Computed values

Experimentally, FeOCl (Pmmn) has a formation enthalpy of -97.65 kcal/mol (298 K). At the LAK level, FeOCl (Pmmn) shows a formation energy from the elements of -1.6 eV per atom.